First-principles data

Cu4Si2TeSe5 [P1] by PBEsol => E_f -0.23 eV atom⁻¹
SrPd2Bi [R-3m], P substituting for Bi, 1 in 8 by HSE12 (remark: doubtful) => electronic DOS in a window of about ±0.4 eV centered on the Fermi energy 0.326 states/eV per atom
(11-20)-oriented KClF2 surface [R-3m], 6.5 Å film by HSEsol (remark: doubtful: it includes the strain energy of another functional's geometry) => surface formation energy 0.16 J/m^2
FeRhPd [P4/nmm], (100) surface, 6.7 Å film by PBEsol => electronic DOS in a window of about ±0.2 eV centered on the Fermi energy 1.161 states/eV per atom, spin polarization ratio near the Fermi energy -11.12 %, largest local magnetic moment (spin contribution) 3.073 Bohr magnetons
(10-10)-oriented Ag3Pd2Mg4 surface [P-3m1], 7.8 Å film by HSE06 => calculated bandgap 0.00 eV
BiCa2O4 [Fd-3m] by HSEsol => electronic DOS in a window of about ±0.4 eV centered on the Fermi energy 0.333 states/eV per atom
gamma-Ta2Ba4O9 [P6_3/m], Br_O defect (4-fold site), 1 in 18 by r2SCAN+rVV10 (remark: doubtful: differences from other cells or methods may come from unequal k-meshes, smearings or other settings) => largest local magnetic moment (spin contribution) 0.281 Bohr magnetons
VLiSi2O6 pyroxene by PBEsol => electronic DOS in a window of about ±0.4 eV centered on the Fermi energy 0.287 states/eV per atom, spin polarization ratio near the Fermi energy 99.99 %, largest local magnetic moment (spin contribution) 1.551 Bohr magnetons
CuAu2Ag7 [Pm] by HSE06 => calculated bandgap 0.00 eV
(100)-oriented SnIn2AgSr surface [I4mm], 4.6 Å film by PET-OMat-S (machine-learned potential) => surface formation energy 0.55 J/m^2
Ga2SeTe2 [Cc] by HISS => average electron effective mass 0.31 mₑ
(11-20)-oriented ReCsCl6 surface [R-3], 4.7 Å film by PBEsol => total magnetic moment per atom 0.25 μB per atom
stannite-type copper cadmium tin selenide, Ir_Sn defect, 1 in 4 by r2SCAN => unit-cell edge length a 5.837 Å, lattice constant c 11.32 Å, average distance from the impurity site to the 4 nearest atoms 2.387 Å, change in average atomic volume -1.987 %
TaZrAlO6 [P4_2nm] by r2SCAN => unit-cell edge length a 4.669 Å, lattice constant c 9.172 Å
WPt3 [Pmmn], (100) surface, 4.5 Å film by r2SCAN => ⟨dNN⟩ 2.584 Å, film thickness t from the outermost nuclear positions 2.599 Å, shortest nearest-neighbor distance 2.569 Å
K2CdSn [Cmcm], neutral Cd vacancy, 32-atom cell, from the pure elements by AM05 (remark: doubtful: it includes the strain energy of another functional's geometry) => ΔEf 1.24 eV
Pb2Cd2SnSe5 [C2/m], neutral Sn-on-Se antisite (next to 6 Pb), 30-atom cell, from the pure elements by r2SCAN+rVV10 => ΔEf 2.98 eV
Ir3Zn [P-6m2], (11-20) surface, 5.4 Å film by PBEsol => surface formation energy 2.87 J/m^2
IrNi6Cu5 [Immm] by optPBE-vdW => total magnetic moment per atom 0.09 μB per atom
Ag2CaSrAs2 [P-3m1] by HSE06 => calculated bandgap 0.37 eV
silver indium telluride [I-42d], Fe_In defect, 1 in 10 by r2SCAN+rVV10 => net μ_spin per cell 5 Bohr magnetons, largest local magnetic moment (spin contribution) 3.618 Bohr magnetons
SnMg2SiAs4 [I-4] by MACE-MPA-0 (machine-learned potential) => E_f -0.31 eV atom⁻¹
CsKSiH6 [F-43m], (110) surface, 5.7 Å film by HSE06 => calculated Eg^dir 3.247 eV
Al5GaPAs5 [R3], neutral V_Al defect (site 3 of 3), 24-atom cell, from the pure elements by LDA => ΔEf 4.15 eV